Ag3In3Al [R-3]; r²SCAN; density 7.58 g/cm³; energy above competing phases 87 meV/atom; cohesive energy 2.74 eV/atom; states at Fermi level 0.28 per eV per atom
tetragonal SiS$_2$ [I$\bar{4}$2d, No. 122], Cr substitutional on Si (Cr$_{\mathrm{Si}}$); the study of a defect (r2SCAN, against HSE06's band edges); defect's formation energy in mid-gap, under the growth that favours it 1.38 eV
La2W3O12 [Pbcn]; HSE; calculated least direct gap 6.31 eV; calculated band gap with spin-orbit coupling 6.25 eV; density 4.15 g/cm³; energy above competing phases -29 meV/atom; vs experiment: La2W3O12 (C2/c): density 6570 kg/m³
orthorhombic Nb$_3$Sc$_2$Si$_3$(101) [Amm2, No. 38]; r²SCAN; surface energy 2.02 J/m2
orthorhombic HgCu$_2$SiS$_4$ [Pmn2$_1$, No. 31]; r2SCAN+rVV10; density 5.31 g/cm³; energy above competing phases -5 meV/atom; cohesive energy 3.75 eV/atom; vs experiment: density 5.2271 g/cm³ (orthorhombic, X-ray density)
orthorhombic CdAg$_2$GeS$_4$ [Pmn2$_1$, No. 31]; r²SCAN; energy of the cheapest swap of two unlike atoms 0.20 eV
rock salt SrO(100) [Fm$\bar{3}$m, No. 225]; r²SCAN (remark: on (100), next to O and Sr); barrier to splitting adsorbed N2 in r2SCAN 6.48 eV; barrier to splitting gaseous N2 in r2SCAN 6.38 eV; energy of N2's fragments side by side in r2SCAN 6.13 eV; transition-state energy for splitting N2 in r2SCAN 6.377 eV
tetragonal GeSiO$_4$ [I$\bar{4}$, No. 82]; r²SCAN; volume 15.3 Å³/atom
tetragonal Ta$_2$ZrN(001) [P4/nmm, No. 129]; r²SCAN; adsorption energy of whole NH3 in r2SCAN -0.79 eV
monoclinic Au$_2$CdSiSe$_2$S$_2$ [C2, No. 5]; G0W0 from r2SCAN (with r2SCAN's spin-orbit coupling added); calculated least direct gap by G0W0 with spin-orbit coupling 3.21 eV; calculated excess of the least direct gap over the band gap by G0W0 with spin-orbit coupling 0.42 eV
monoclinic NiZr$_3$Ge$_3$(001) [C2/m, No. 12], NSP calculation; r²SCAN; work function 3.85 eV
Sc2InS4 [Fd-3m], neutral S vacancy; r²SCAN; change of the net moment by a vacancy 0.00 μB
monoclinic MoZnSr$_2$O$_6$(010) [P2$_1$/c, No. 14]; r²SCAN; ionization energy 6.08 eV
rhombohedral VIr$_7$Mg$_8$F$_{48}$ [R$\bar{3}$, No. 148]; r²SCAN (remark: the magnetic order is undecided); net moment 0.06 μB/atom
monoclinic Sb$_4$Te$_3$S$_3$ [Cm, No. 8]; the study of doping limits (r2SCAN+rVV10, against HSE06's band edges); n-type doping limit below the conduction-band bottom 0.19 eV; p-type doping limit above the valence-band top -0.43 eV; lower doping limit -0.43 eV
Mn5GeSi2 [Amm2], interstitial Be; r²SCAN; binding energy of one added Be atom -0.70 eV; volume that one added Be atom takes up 2.7 Å³; change of the cell's net moment with one Be atom added -2.01 μB